DFT results

beta-N₄Si₃, N on the Si site, μ_tot(q = 0) = 1 μB, μ_tot(q = -1) = 0 μB, q = -1 in a metastable atomic configuration by DD-r2SCAN => ΔQ (0/-1) 1.27 amu^½ Å, peak atomic displacement for the 0/-1 charge-state pair 0.23 Å
zinc-blende SiGe [F-43m], vacancy of Ge next to a vacancy of Si, an ordered alloy, charge -2, spin 1, about Cs symmetry, nucleus: Ge with 4 Si at 2.40 to 2.43 Å, 4.06 Å from the atom with the most spin, mean of 2 alike by r2SCAN on HSE06 geometries (remark: the isotropic part lacks core polarization) => ⁷³Ge isotropic HF parameter a -6.57 MHz, anisotropic ⁷³Ge hyperfine coupling constant b (A∥ = a + 2b) -0.93 MHz
V_O-2H complex in a-InGaO with In:Ga = 3:1 by HSE06 (relaxed in HSE06) (remark: a learned potential made the glass; not checked against measurements; only 4 of 8 sites gave a value; a larger cell would probably lower r2SCAN's barrier at most sites) => SD across sites of the minimum activation barrier for one-step recombination of two metal-bound H into H₂ (charge state 0) 0.11 eV
gaseous ReHF5 by ωB97X-D3(BJ) => dipole moment 1.38 D
gas-phase reaction WO2F2 → WO2F + F by optB88-vdW//PBE0-D3(BJ) => 298 K enthalpy of reaction 606.6 kJ/mol
wurtzite AlN [P6₃mc], C in an interstitial position, most stable configuration on the diffusion path by r²SCAN (remark: a rival form or path lies close; not checked against measurements) => V_rel (q = +2, E_F = VBM) 12.8 Å3, relaxation volume ΔV_rel of the +2 charge state, Fermi energy at the conduction band edge 26.3 Å3
polar orthorhombic (Pca21) ZrO2 with Mg on 9.38% of the cation sites and compensating vacancies on 4.69% of the O sites, stress-free, one quasi-random Zr29Mg3O61 cell, uniform polarization reversal through the tetragonal structure by r2SCAN+rVV10 (remark: a more distorted form of the stress-free polar phase is lower) => average displacement of the anions with respect to the cations 0.431 Å, effective charge per anion over the polarisation reversal path -2.01 e
amorphous In-Ga-Zn-O (In:Ga:Zn = 1:3:6), O atom (bonded to 1 Ga and 2 Zn; 2.18 Å from the defect) at interstitial H (charge -1; as a hydroxyl; nearest metals Zn at 2.4 Å, Zn at 2.4 Å, In at 2.6 Å, Zn at 2.7 Å and Zn at 2.7 Å) by LAK on r2SCAN geometries (remark: such values missed their lab check; a learned potential made the glass; metals trap two of the electrons, and in HSE06 such forms are almost never as stable as charge +1) => nuclear quadrupole coupling constant C_Q of ¹⁷O 3.69 MHz
gas-phase dissociative ionization e⁻ + GaH(OMe) → Ga(OMe)⁺ + H + 2 e⁻ by B2GP-PLYP-D3(BJ)//ωB97X-D3(BJ) (remark: not checked against measurements) => thermochemical threshold at 0 K 10.05 eV
bcc Mo(110) / about 7 Å of melt-quenched MoO2 / bcc W(110) junction, mean of 3 small samples, listed from the bottom up, strained by up to 0.3%, close-packed rows parallel by r²SCAN (remark: this method missed its lab check; a learned potential made the glass; the film has reacted with the leads) => W_sep (rigid) at the weakest rigid cut 2.55 J/m2, relaxed W_sep at the weakest rigid cut 1.25 J/m2
Re-doped 2H-WSe₂ (P63/mmc) with 4.17% of W sites substituted (6.7×10²⁰ cm⁻³), bulk layered crystal, periodic array of neutral dopants, at the undoped r2SCAN+rVV10 lattice, site symmetry mm2, no spin-orbit coupling by LAK on r2SCAN+rVV10 geometries (remark: not checked against measurements; another form is close in energy, and other methods may prefer it) => fraction of the conduction band edge state on rhenium 6.9 %, minority-spin CBM minus majority-spin CBM -0.064 eV
free-standing (011) slab of polar orthorhombic (Pca21) ZrO₂ with 8 cation layers, polarization axis c, -1.5% applied biaxial strain, adsorbate-free, faces identified by their as-cleaved polarity by r2SCAN+rVV10 (remark: not checked against measurements; the film left that phase as it relaxed, and what it became depends on the search) => effective coordination number (ECN) in cation layer 1, counting from the positively polarised face 5.7, effective coordination number (ECN) in cation layer 2, counting from the positively polarised face 6.6, effective coordination number (ECN) in cation layer 3, counting from the positively polarised face 6.4, effective coordination number (ECN) in cation layer 4, counting from the positively polarised face 6.5, effective coordination number (ECN) in cation layer 5, counting from the positively polarised face 6.5, effective coordination number (ECN) in cation layer 6, counting from the positively polarised face 6.4
amorphous Ta₂O₅ film surface with an areal OH density of 4.7/nm², tricarbonyl(trimethylenemethane)ruthenium adsorbed on a full inhibitor layer of acetylacetone (enol) (bound by Hacac + OH* → C5H7O2* + H2O; 3.1 per nm²), 1.27 nm² supercell, gas pressure 10 Pa by transition-state theory on ωB97M-V//r2SCAN+rVV10 (remark: not checked against measurements; one patch of a glass that a learned potential made; the slab has a lower form; with estimated vibrations) => log10 of the equilibrium fractional coverage by the intact molecule at 250 °C, ignoring reactions -7.1
Al₃N₄Y [Cm], Zn-on-Al substitution, ordered-alloy cell, site 2a, N coordination number 4, mean interatomic distance to these N atoms 1.96 Å by r²SCAN (remark: this charge state isn't settled) => nearest-neighbour Zn–N distance, charge state +3 1.91 Å, Δr(Zn) from the lattice site, q = +3 0.71 Å, nearest-neighbour Zn–N distance, charge state 0 2.05 Å, Δr(Zn) from the lattice site, q = 0 0.08 Å, nearest-neighbour Zn–N distance, charge state -1 2.07 Å, Δr(Zn) from the lattice site, q = -1 0.04 Å
gas-phase reaction HF + SiH(NH2)3 → H2 + SiF(NH2)3, second reactant: a molecular model of a hydride on nitride; surface modeled: silicon nitride by PW6B95-D3(BJ)//ωB97X-D3(BJ) (remark: not checked against measurements) => H(products) − H(reactants) at 298 K -156.9 kJ/mol
a 4-atom Pt cluster on Si(111), with one CH3 on each top Si atom, lowest heaped or upright form by r2SCAN+rVV10 => shortest Pt-Pt distance in the cluster 2.49 Å, nearest-neighbor distance to a surface H atom 1.79 Å, cluster charge by Bader (QTAIM) partitioning -0.17 e, m_s of the cluster (Hirshfeld, net) 1.9 Bohr magnetons, E_adh (vs. isolated cluster at its as-adsorbed geometry, positive if bound) 2.03 eV